| Compound | Method | Remark | Ir-C distance in the transition state (breaking bond) [Å] | C-O distance in the transition state (forming bond) [Å] | Magnitude of the transition state's imaginary frequency (rigid slab) [cm-1] | Net Bader charge on the adsorbate in the transition state [e] | Zero-point correction to the forward barrier [eV] |
|---|---|---|---|---|---|---|---|
| reaction Ir(Cp)* + O* → Ir* + cyclo[CH(O)CHCHCHCH]* on Ir(100) | rev-vdW-DF2 | the saddle is only one stage's, and another may be higher; DFT didn't follow the whole path; the saddle is mainly another motion than the bond's breaking | 2.15 | 1.43 | 62 | -0.39 | -0.02 |